Calculated properties

- Ni2TeCS2 (#4), (001) plane strained biaxially by +1%: DFT (PBE) (remark: doubtful) shortest distance from C to its first shell of neighbours 1.706 Å